crystal	symmetry	method	result
Ni4Rh4Ga	I4/mmm	DFT (r2SCAN)	mean Ni Bader volume 10.8 Å³; mean Rh Bader volume 14.4 Å³; mean Ga Bader volume 11.0 Å³
C₁₀H₁₈N₂S₂	C2/c	r²SCAN+rVV10	mean C Bader volume 8.7 Å³; mean H Bader volume 6.6 Å³; mean N Bader volume 10.6 Å³; mean S Bader volume 31.3 Å³
Zn₃Ir₂Sr	Cmcm	DFT (r2SCAN)	mean Sr Bader volume 19.3 Å³; mean Ir Bader volume 23.6 Å³; mean Zn Bader volume 15.0 Å³
Pd₅Mg₄Sb₄	R3m	DFT (r2SCAN)	mean Mg Bader volume 6.2 Å³; mean Pd Bader volume 23.5 Å³; mean Sb Bader volume 28.3 Å³
MgTeO₄	P2/c	DFT (r2SCAN)	mean Mg Bader volume 4.7 Å³; mean Te Bader volume 8.7 Å³; mean O Bader volume 13.2 Å³
CaMgSi	Pnma	DFT (r2SCAN)	mean Ca Bader volume 15.0 Å³; mean Mg Bader volume 7.5 Å³; mean Si Bader volume 45.9 Å³
GaKP₄O₁₂	C2/m	DFT (r2SCAN)	mean K Bader volume 20.5 Å³; mean Ga Bader volume 6.6 Å³; mean P Bader volume 2.8 Å³; mean O Bader volume 16.4 Å³
Ga₂Co₂YB	P4/mmm	DFT (r2SCAN)	mean Y Bader volume 15.0 Å³; mean Co Bader volume 12.6 Å³; mean Ga Bader volume 16.9 Å³; mean B Bader volume 9.9 Å³
Zr(NH3)F4	P-1	r²SCAN+rVV10	mean Zr Bader volume 9.4 Å³; mean N Bader volume 14.3 Å³; mean H Bader volume 3.4 Å³; mean F Bader volume 13.1 Å³
NiLa₄B₁₄	P4/mnc	DFT (r2SCAN)	mean La Bader volume 18.6 Å³; mean Ni Bader volume 11.2 Å³; mean B Bader volume 9.7 Å³
TiIrPdAl	F-43m	DFT (r2SCAN)	mean Ti Bader volume 9.0 Å³; mean Ir Bader volume 24.8 Å³; mean Pd Bader volume 18.6 Å³; mean Al Bader volume 6.1 Å³
Al₂Fe₉Ta	P4/mmm	DFT (r2SCAN)	mean Ta Bader volume 14.2 Å³; mean Fe Bader volume 13.3 Å³; mean Al Bader volume 7.1 Å³
VAgTe₄	C2/m	r²SCAN+rVV10	mean Ag Bader volume 21.4 Å³; mean V Bader volume 12.3 Å³; mean Te Bader volume 33.0 Å³
Ca₂GeP₂	P2₁/c	DFT (r2SCAN)	mean Ca Bader volume 14.1 Å³; mean Ge Bader volume 20.0 Å³; mean P Bader volume 32.7 Å³
Sr22Nb10O47	P1	DFT (r2SCAN)	mean Sr Bader volume 17.0 Å³; mean Nb Bader volume 10.3 Å³; mean O Bader volume 15.9 Å³
ordered BaMg₀.₅Zn₁.₅In₂	P4̄m2	DFT (r2SCAN)	mean Ba Bader volume 28.5 Å³; mean Mg Bader volume 9.1 Å³; mean Zn Bader volume 22.9 Å³; mean In Bader volume 32.3 Å³